We ran r2SCAN+rVV10 on the band of the torsion of OH bonded to Si (mixed with the bend of OH bonded to Hf; one mode per cell) at the reacting site after the step O-Hf(C5H5)2Cl* + H2O → O-Hf(C5H5)2(OH)* + HCl (earlier: HfCp2Cl2 binds at O-H and loses Cl as HCl) on α-cristobalite SiO2(101) surface with 4.9 single silanol groups per nm² (1.6 nm² cell) (remark: such values missed their lab check in r2SCAN+rVV10; the product may have lower forms) and found that its harmonic wavenumber is 749 cm-1.
We ran RPBE at r2SCAN's lattice on the O_i–O_i complex in o-HfO2 [Pca2_1] (charge +2, at a 3-fold site of O, C1 symmetry, local vibrational mode: the 3rd highest of 3, mainly a stretch of O-O) (remark: its lab check passed, but had no case like this) and found that its harmonic wavenumber is 795 cm-1.
We ran r2SCAN+rVV10 on the band of the Si-N stretch of NH bonded to Hf and Si (one mode per cell) at the reacting site after the step N-Hf(NH2)(NEtMe)2* + NH3 → N-Hf(NH2)2(NEtMe)* + HNEtMe (earlier: Hf(NEtMe)4 binds at N-H and loses NEtMe as HNEtMe, then NH3 replaces the grafted group's NEtMe with NH2, releasing HNEtMe) on (0001)-oriented β-Si3N4 with 6.0 NH2 and 6.0 NH surface species per nm² (1.5 nm² cell) (remark: such values missed their lab check in r2SCAN+rVV10; the product may have lower forms) and found that its harmonic wavenumber is 885 cm-1.